Calculated properties

Sb3Se4 (C2/m) was studied in r2SCAN+rVV10, where its reflectance (450 nm) equals 57 %, its reflectance (550 nm) equals 52 %, its reflectance (633 nm) equals 53 % and its reflectance (650 nm) equals 52 %.
Within HSE06, Sr2InZrS5 (Cmc2_1, orthorhombic) is found to have a calculated least direct gap of 0.59 eV.
Within r2SCAN, CsCaPO4 (P21/m) is found to have a mean Bader charge (Cs) of 0.89 e, a mean Bader charge (Ca) of 1.63 e, a mean Bader charge (P) of 3.84 e and a mean Bader charge (O) of -1.59 e.
Within r2SCAN+U, CaV4O4(PO4)4 (P-1, triclinic) is found to have an effective density of valence states at 300 K of 6.4e+19 per cm³, a distance to the next valence band of its spin of 0.28 eV and a distance to the valence top of the other spin of 1.42 eV.
CBBF (R32, rhombohedral) was studied in r2SCAN, where its hole mass (in the ab plane) equals 2.5 m_e.
Within r2SCAN, Ba2Ag3InGe4 (P-4m2, tetragonal) is found to have a nearest neighbours (Ag–Ge) of 2.66 Å, a nearest neighbours (In–Ge) of 2.79 Å and a nearest neighbours (Ba–Ge) of 3.50 Å.
Within r2SCAN+rVV10 shifted to the HSE06 gap, osmium tetracarbonyl dichloride (P4_2/mnm, tetragonal) is found to have a refractive index at 589 nm (across c) of 1.90 and a refractive index at 589 nm (along c) of 2.01.
AgZnInF6 (P-31c, trigonal) was studied in r2SCAN, where its shear modulus equals 14.7 GPa, its Young's modulus equals 40.1 GPa, its Poisson ratio equals 0.37, its density equals 5.08 g/cm³, its hydrostatic bulk modulus equals 41.0 GPa and its universal anisotropy index equals 1.6.